Q: What does vdW-DF give for BrClCsO8Rb (R3m)?
A: The electron effective mass is 1.32 m_e.

Q: What does TASK give for lithium aluminum diselenide (Aem2)?
A: The electron effective mass is 0.40 m_e.

Q: What does r2SCAN+D3(BJ) give for C7H5P (Pc) (uniaxial strain ε = +0.5% along [010])?
A: The electron effective mass is 2.11 m_e.

Task: estimate the DFT-PBEsol result for GaMgN3Si (Cc) ((001) in-plane biaxial strain of -1%).
Answer: electron effective mass 0.31 m_e

Task: estimate the DFT (r2SCAN) result for 2H-barium nickel trioxide (P63/mmc).
Answer: electron effective mass 1.48 m_e

Task: estimate the EV93 result for C6H18SSi2 (C2/c) (under an applied pressure of 6 GPa).
Answer: electron effective mass 0.92 m_e

Q: What does SG4 give for KLiO4Zn3 (Cm) (+1.5% biaxial strain in (001), no Poisson relaxation)?
A: The electron effective mass is 0.28 m_e.

Task: estimate the rev-vdW-DF2 result for boron iodide (P63/m) (under an applied pressure of 4 GPa).
Answer: electron effective mass 0.80 m_e

Q: What does DFT (LDA) give for germyl chloride (Cmc21) ((001) in-plane biaxial strain of -1%)?
A: The electron effective mass is 0.54 m_e.

Q: What does DFT (r2SCAN) give for MgCdZn2S4 (I-42m) (+0.75% biaxial strain in the (001) plane)?
A: The electron effective mass is 0.21 m_e.

Task: estimate the rev-vdW-DF2 result for Mo4SSe3Te4 (Cm) (+1.2% shear deformation between [010] and [100]).
Answer: electron effective mass 0.59 m_e

Q: What does hybrid DFT (HSE06) give for Cd3PbSeTe3 (Pmm2) ((001) in-plane biaxial strain of -0.5%)?
A: The electron effective mass is 0.27 m_e.